Simulation summary

compound & symmetry & functional & remark & enthalpy of formation [eV per atom] \\
\hline
RaBiO2I & Cmcm, No. 63 & PBEsol & - & -1.88 \\
Ca6ZnGa & I4/mmm, No. 139 & r2SCAN & - & -0.20 \\
Lu2Te3 & R-3 & HSE06 & - & -1.57 \\
K2In2IBr5 & P1 & PET-OMAD-S+D3(BJ) (machine-learned potential) & doubtful: it relaxed to a cell whose proportions differ from the given one's by over 8% & -1.33 \\
Nb4Ir4Ga2BiSb & I-4, No. 82 & r2SCAN & - & -0.58 \\
Ca8Mg3Zn3 & Amm2, No. 38 & PBEsol & - & -0.09 \\
Zr3CuP & Cmcm & PET-OMAD-S (machine-learned potential) & - & -0.64 \\
Pd7SnGe2 & I4/mmm, No. 139 & PBEsol & - & -0.52 \\
LaY5N6 & C2/m, No. 12 & BLYP & doubtful: it includes the strain energy of another functional's geometry & -1.68 \\
SrHg2InBi & C2/m & PBEsol & - & -0.38 \\
CsLiTeBr2Cl4 & C2 & BLYP+D3(BJ) & - & -1.48 \\
lanthanum yttriate & R-3, No. 148 & r2SCAN & - & -3.79 \\
LaGaAl2O6 & P-1, No. 2 & rMS-RPBEl & doubtful: it includes the strain energy of another functional's geometry & -2.68 \\
Cd4Zn4S3Se5 & P3m1, No. 156 & HSE06 & - & -0.81 \\
Ba2ZnAgPb2 & C2/m & r2SCAN & doubtful: it includes the strain energy of another functional's geometry & -0.52 \\
Ca4AgPd3Zn2 & C2, No. 5 & r2SCAN+SOC & doubtful: it includes the strain energy of another functional's geometry & -0.59 \\